First-principles data

With PBEsol, we obtain for Na$_2$AgCl$_3$ (No. 12) a cell volume per atom of 21.2 Å³ per atom.
Calculations on CsKRb$_2$Ca$_4$As$_4$ (No. 107) with r2SCAN yield a cell volume per atom of 35.3 Å³ per atom.
Calculations on Hf$_2$TaWSi$_2$ (No. 31) with r2SCAN yield a cell volume per atom of 16.9 Å³ per atom.
With MACE-MPA-0 (machine-learned potential), we obtain for La$_3$PdGa$_3$Ge$_2$ (No. 189) a cell volume per atom of 22.8 Å³ per atom.
Calculations on NbAuIn (No. 194) with PBEsol yield a cell volume per atom of 18.3 Å³ per atom.
With rigid-ion Morse (force field), we obtain for Sr$_4$SiGeO$_8$ (No. 7) a cell volume per atom of 15.1 Å³ per atom.
Calculations on BaCu$_2$HfSe$_4$ (No. 23) with r2SCAN yield a cell volume per atom of 27.2 Å³ per atom.
With PET-MAD-S 1.6 (machine-learned potential), we obtain for HfTi$_3$P$_5$ (No. 8) a cell volume per atom of 17.3 Å³ per atom.